{"compound": "Ca3Pd", "space_group": "Pnma", "method": "DFT (PBEsol)", "ΔHf [eV/atom]": -0.41}
{"compound": "V3Mo8", "space_group": "C2/m", "system": "Nb substituting for V (site 2 of 2), 1 in 9", "method": "DFT (PBEsol)", "DOS within ~0.4 eV of EF [states/eV per atom]": 0.572}
{"compound": "rhombohedral Tl3AsSe3", "space_group": "R3m", "system": "neutral As antisite on the Se site, 28-atom cell", "method": "DFT (PBEsol)", "remark": "doubtful", "total spin magnetic moment of the cell [μ_B]": 0.349, "maximum local spin moment [μ_B]": 0.070}
{"compound": "orthorhombic MnNi5AlGa", "space_group": "Fmm2", "method": "DFT (PBEsol)", "magnetization M [Bohr magnetons per atom]": 0.50}
{"compound": "trigonal Hf6VBi2", "space_group": "P31m", "system": "Sn-on-Bi substitution, 1 in 6", "method": "OFR2", "DOS within ~0.4 eV of EF [states/eV per atom]": 0.781}
{"compound": "Hf3Zr3C2P2", "space_group": "Cm", "method": "hybrid DFT (HSE06)", "remark": "doubtful: it includes the strain energy of another functional's geometry", "ΔHf [eV/atom]": -1.18}
{"compound": "MnNb2S6", "system": "sheet", "method": "DFT (r2SCAN)", "DOS within ~0.4 eV of EF [states/eV per atom]": 0.231, "spin polarization ratio near the Fermi energy [%]": -38.16, "maximum local spin moment [μ_B]": 3.173}
{"compound": "CrSnO2", "space_group": "P63/mmc", "system": "Cu substituting for Cr, 1 in 8", "method": "vdW-DF2", "maximum local spin moment [μ_B]": 2.788}
{"compound": "rhombohedral CuPtF6 (10-10) surface", "space_group": "R-3", "system": "5.8 Å film", "method": "r²SCAN+rVV10", "remark": "doubtful: it includes the strain energy of another functional's geometry", "surface energy γ [J m⁻²]": 0.80}
{"compound": "trigonal Fe2Co3Pd3", "space_group": "P3m1", "method": "PBEsol+DMFT", "largest persistent d-electron local moment in the paramagnet [μ_B]": 2.500, "instantaneous d-shell moment (maximum over sites) [μ_B]": 2.765}
{"compound": "monoclinic PdCu2Au2", "space_group": "C2/m", "method": "DFT (LDA)", "remark": "doubtful: it includes the strain energy of another functional's geometry", "E_mix (ref. PdCu4 and PdAu4, both I4/m) [meV per atom]": -11.67}
{"compound": "cubic Ti6PtSn", "space_group": "Pm-3", "system": "neutral vacant Sn site, 32-atom cell", "method": "hybrid DFT (HSE06)", "DOS within ~0.4 eV of EF [states/eV per atom]": 0.717}
{"compound": "rhombohedral Mg5Ni3O8", "space_group": "R-3m", "system": "neutral vacant Mg site (site 2 of 3), 32-atom cell, from the pure elements", "method": "hybrid DFT (HSE06)", "remark": "doubtful: it includes the strain energy of another functional's geometry", "formation energy [eV]": 9.42}
{"compound": "cubic Pd3TlH", "space_group": "Pm-3m", "system": "Pb-on-Tl substitution, 1 in 7", "method": "SevenNet-0 (machine-learned potential)", "substitutional energy [eV]": -0.29}
{"compound": "trigonal Cu3In2 (0001) surface", "space_group": "P-3m1", "system": "5.4 Å film", "method": "DFT (r2SCAN)", "surface energy γ [J m⁻²]": 0.88}
{"compound": "tetragonal Mn4FePtNi4 (110) surface", "space_group": "P4/m", "system": "9.4 Å film", "method": "hybrid DFT (HSE06)", "remark": "doubtful: it includes the strain energy of another functional's geometry", "surface energy γ [J m⁻²]": 1.67}
{"compound": "Na3LiB4C4", "space_group": "P-6m2", "method": "DFT (r2SCAN)", "remark": "doubtful: the gap is so narrow that the bands may be inverted", "hole eff. mass (directional harmonic avg.) [mₑ]": 0.351}
{"compound": "TaNbMo2", "space_group": "P4/mmm", "system": "(110) surface, 6.8 Å film", "method": "rMS-RPBEl", "electron work function [eV]": 4.49}
{"compound": "hexagonal HfNiAl", "space_group": "P-62m", "system": "Au-on-Ni substitution (6-fold site), 1 in 9", "method": "MACE-MPA-0 (machine-learned potential)", "remark": "doubtful: it relaxed to a cell whose proportions differ from the given one's by over 8%", "substitutional energy [eV]": 0.74}
{"compound": "monoclinic Pd7Pb8", "space_group": "P2/m", "method": "N12", "computed band-gap energy [eV]": 0.00}
{"compound": "Ag3Al", "space_group": "C2/c", "system": "(001) surface, 11.7 Å film", "method": "r²SCAN+D3(BJ)", "electron work function [eV]": 4.65}
{"compound": "trigonal PbCd2STe2 (11-20) surface", "space_group": "P3m1", "system": "11.7 Å film", "method": "DFT (LDA)", "valence band maximum below the vacuum level [eV]": 5.26}
{"compound": "orthorhombic Fe4NiAl3", "space_group": "Cmmm", "method": "EAM (force field)", "bulk modulus K [GPa]": 104}
{"compound": "orthorhombic Ag2GeSSe2 (100) surface", "space_group": "Cmc21", "system": "18.2 Å film", "method": "vdW-DF3-opt2", "valence band maximum below the vacuum level [eV]": 5.53}
{"compound": "Ti3SiC", "system": "(001) slab, about 12 Å thick (on the ordered crystal's own axes)", "method": "optB88-vdW", "DOS within ~0.2 eV of EF [states/eV per atom]": 0.858}
{"compound": "monoclinic ZnMoO4 (110) surface", "space_group": "P2/c", "system": "7.2 Å film", "method": "hybrid DFT (HSE06)", "EA [eV]": 4.95}
{"compound": "Ta5Mo2", "system": "(001) slab, about 14 Å thick ({310} on the underlying cubic axes), with Hf for the outermost Ta", "method": "vdW-DF2", "electron work function [eV]": 3.80}
{"compound": "Rh5Pt2", "space_group": "I4/mmm", "system": "(100) surface, 4.0 Å film", "method": "r²SCAN+SOC", "electron work function [eV]": 4.57}
{"compound": "Ca4IrO6", "space_group": "R-3c", "system": "Ag substituting for Ir, 1 in 4", "method": "rMS-RPBEl", "remark": "doubtful: the moment doesn't fit the electron count, so bands are partly filled on this k-mesh", "total spin magnetic moment of the cell [μ_B]": 4.36, "maximum local spin moment [μ_B]": 0.797}
{"compound": "PdNiIn2Bi", "space_group": "P3m1", "system": "neutral In-on-Pd antisite, 30-atom cell", "method": "DFT (r2SCAN)", "DOS within ~0.4 eV of EF [states/eV per atom]": 0.446}
{"compound": "trigonal CdCo2F6 (10-10) surface", "space_group": "P-31m", "system": "17.9 Å film", "method": "r²SCAN+rVV10", "remark": "doubtful: the cells may be in different spin or electronic states, so their differences needn't come from the stated change", "EA [eV]": 3.86}
{"compound": "orthorhombic Sn2ZnO3", "space_group": "Pmmn", "system": "atomically thin sheet, 2 layers", "method": "DFT (r2SCAN)", "computed band-gap energy [eV]": 1.71}